Calculated properties

Calculations on Ga2AsSb on +2.5%-strained GaInAs2 (cation first, with Ge–Ge pairs) with VASP (PBE) (remark: positive if it keeps its carrier in the second material) yield a valence band offset of 0.0471 eV and a conduction band offset of -0.0959 eV.
Calculations on the cation-first GaInAs2/AlGa3As2Sb2 interface with AlGa3As2Sb2 under +0% strain with our DFT code (PBE) (remark: positive if it keeps its carrier in the second material) yield a valence band offset of 0.214 eV and a conduction band offset of -0.432 eV.
Calculations on the cation-first AlIn3As4/Ga4AsSb3 interface with Ga4AsSb3 under −0.5% strain with VASP (LAK) (remark: positive if it keeps its carrier in the second material) yield a valence band offset of 0.749 eV and a conduction band offset of 0.176 eV.
Calculations on AlGaP2/GaP (anion first, ε = +1.4% in GaP) with our DFT code (LDA) (remark: positive if it keeps its carrier in the second material) yield a valence band offset of 0.281 eV and a conduction band offset of -0.154 eV.
With VASP (LAK), we obtain for the cation-first MgCd3S3Te/GaIn3As4 interface with GaIn3As4 under −1.5% strain (remark: positive if it keeps its carrier in the second material) a valence band offset of 1.41 eV and a conduction band offset of -0.328 eV.
With VASP (LAK), we obtain for AlAs/GaAs (anion first, ε = +0% in GaAs) (remark: positive if it keeps its carrier in the second material) a valence band offset of 0.556 eV and a conduction band offset of 0.127 eV.
Calculations on AlGaP2/Si (anion-first stacking, ε_Si = +1.4%) with VASP (PBE) (remark: positive if it keeps its carrier in the second material) yield a valence band offset of 0.304 eV and a conduction band offset of 0.828 eV.
Calculations on the cation-first Al4AsSb3/GaIn3As4 interface with GaIn3As4 under +0.8% strain with our DFT code (r2SCAN) (remark: positive if it keeps its carrier in the second material) yield a valence band offset of -0.146 eV and a conduction band offset of 1.05 eV.
With VASP (LAK), we obtain for AlGa3P4/Si (anion-first stacking, ε_Si = +0%) (remark: positive if it keeps its carrier in the second material) a valence band offset of 0.115 eV and a conduction band offset of 0.969 eV.
Calculations on In2PSb on InAs at −0.65% strain, cation first with VASP (PBE) (remark: positive if it keeps its carrier in the second material) yield a valence band offset of -0.266 eV and a conduction band offset of 0.310 eV.
With VASP (LAK), we obtain for the anion-first GaInAs2/Ga3InAs4 interface with Zn–S pairs and Ga3InAs4 under −1% strain (remark: positive if it keeps its carrier in the second material) a valence band offset of 0.488 eV and a conduction band offset of -0.674 eV.
With our DFT code (PBE), we obtain for AlP/SiGe3 (ε = −1.2%, cation-first stacking, As–Zn pairs) (remark: positive if it keeps its carrier in the second material) a valence band offset of 0.932 eV and a conduction band offset of 0.331 eV.
With our DFT code (PBE), we obtain for the cation-first InP/GaAs interface with GaAs under +2.5% strain (remark: positive if it keeps its carrier in the second material) a valence band offset of 0.390 eV and a conduction band offset of 0.209 eV.
With our DFT code (PBE), we obtain for the cation-first Ga3InP3As/Ga3InAs4 interface with Ga3InAs4 under −1.2% strain (remark: positive if it keeps its carrier in the second material) a valence band offset of 0.268 eV and a conduction band offset of 0.388 eV.
Calculations on the cation-first GaInAs2/Ga2AsSb interface with Ga2AsSb under +0% strain with our DFT code (PBE) (remark: positive if it keeps its carrier in the second material) yield a valence band offset of 0.319 eV and a conduction band offset of -0.254 eV.
With our DFT code (PBE), we obtain for SiGe3 on SiGe at +2.2% strain, with Ga–Sb pairs (remark: positive if it keeps its carrier in the second material) a valence band offset of 0.438 eV and a conduction band offset of -0.386 eV.
With VASP (PBE), we obtain for AlP/Si (anion-first stacking, ε_Si = +1%) (remark: positive if it keeps its carrier in the second material) a valence band offset of 0.609 eV and a conduction band offset of 0.524 eV.
Calculations on GaInAsSb on InAs at −1% strain, cation first with VASP (LAK) (remark: positive if it keeps its carrier in the second material) yield a valence band offset of -0.356 eV and a conduction band offset of 0.0585 eV.
Calculations on the cation-first Al2AsSb/GaIn3As4 interface with GaIn3As4 under −1% strain with our DFT code (r2SCAN) (remark: positive if it keeps its carrier in the second material) yield a valence band offset of -0.0437 eV and a conduction band offset of 0.778 eV.